DFT results

We ran DD-r²SCANH on LiYTe2 in No. 156 and found that its calculated E_gap is 2.40 eV.
We ran HSE06 on ordered Cd0.2Zn0.8Te in No. 160 and found that its calculated E_gap is 1.85 eV.